| crystal | system | functional | remark | result |
|---|---|---|---|---|
| transition state of the gas-phase reaction Ru(C2H5)Cp(CO)2 + Si(OH)(NH2)3 → Ru(OSi(NH2)3)Cp(CO)2 + C2H6 | singlet path; second reactant: a molecular model of a silanol on nitride; surface modeled: silicon nitride | ωB97X-D3(BJ) | - | H-C distance (forming bond) 1.31 Å; H-C Mayer bond order (forming bond) 0.51 |
| an extra Al atom in phosphosilicate glass with one P to eight Si | mean over cells' lowest sites | PBEsol on r2SCAN geometries | not checked against measurements; the glass is a bond-switching model; charge or spin leaves the guest in some cells | transition level above valence band (+1/0) 3.08 eV |